Calculated properties

- LaRh2Cu4 (I4/mmm), substitutional zirconium on the lanthanum site (Zr_La), 1 in 4: DFT (PBEsol) substitution energy 0.45 eV